Simulation summary

With rev-vdW-DF2, we obtain for the elementary step HCN* + * → CH* + N* on C54-TiSi2(111) with Si termination (remark: this method missed its lab check) a forward barrier E_a,fwd, referenced to the adsorbed reactant of 1.04 eV and a transition-state level on the energy profile, with the gas-phase reactant as zero of -0.65 eV.
Calculations on CCCHCHCC(a) → CHCHCC(a) + C2(a) on the molybdenum (321) surface with RPBE//rev-vdW-DF2 yield a forward barrier E_a,fwd, referenced to the adsorbed reactant of 1.11 eV.
Calculations on the reaction Al(CH3CH(CH2)CH3)(Me-amd)* → Al(Me-amd)* + CH3CH(CH2)CH3* on Al-terminated RuAl(100) (Me-amd: N,N'-dimethylacetamidinate) with optB88-vdW//rev-vdW-DF2 (remark: the same calculation in rev-vdW-DF2 missed its lab check; the barrier may be far too high, as the path may not begin at the reactant's lowest pose) yield a forward barrier E_a,fwd, referenced to the adsorbed reactant of 1.34 eV.
Calculations on loss of one N atom from adsorbed CCN to the surface, forming C2* and N*, on Si-terminated CoSi2(111) with optB88-vdW//rev-vdW-DF2 (remark: the same calculation in rev-vdW-DF2 missed its lab check; the surface itself rearranges) yield a forward barrier E_a,fwd, referenced to the adsorbed reactant of 1.20 eV.
Calculations on RuO(C6H6)(a) → RuO(a) + C6H6(a) on the ruthenium (10-15) surface with r2SCAN+rVV10//rev-vdW-DF2 (remark: the same calculation in rev-vdW-DF2 missed its lab check; a bond is so stretched that an adsorbate may be little more than its pieces) yield a forward barrier E_a,fwd, referenced to the adsorbed reactant of 0.30 eV.
With RPBE//rev-vdW-DF2, we obtain for the elementary step H2O* → OH* + H* on Si-terminated MoSi2(10-11) (hexagonal phase) a forward barrier E_a,fwd, referenced to the adsorbed reactant of 0.47 eV and a transition-state level on the energy profile, with the gas-phase reactant as zero of 0.45 eV.
With rev-vdW-DF2, we obtain for transfer of CH2CHCCH2 from adsorbed Rh(CH2CHCCH2) to the Rh(211) surface, leaving a Rh adatom (remark: this method missed its lab check) a forward barrier E_a,fwd, referenced to the adsorbed reactant of 0.40 eV.
With r2SCAN+rVV10//rev-vdW-DF2, we obtain for the reaction Zn(hfac)* → Zn* + hfac* on Ir(111) (hfac: hexafluoroacetylacetonate) (remark: the same calculation in rev-vdW-DF2 missed its lab check) a forward barrier E_a,fwd, referenced to the adsorbed reactant of 0.58 eV.
With rev-vdW-DF2, we obtain for the reaction Ta(NH2)F* → Ta(NH)F* + H* on N-terminated ε-TaN(10-11) (remark: this method missed its lab check) a forward barrier E_a,fwd, referenced to the adsorbed reactant of 0.84 eV.
With RPBE//rev-vdW-DF2, we obtain for the decomposition of chemisorbed or physisorbed CH3NH to surface-bound CH3N and H on Co/Si-terminated CoSi(100) a forward barrier E_a,fwd, referenced to the adsorbed reactant of 1.54 eV.
Calculations on the decomposition of chemisorbed or physisorbed CH3CHC to surface-bound CH2CHC and H on Ni/Si-terminated NiSi(111) with rev-vdW-DF2 (remark: this method missed its lab check) yield a forward barrier E_a,fwd, referenced to the adsorbed reactant of 1.23 eV.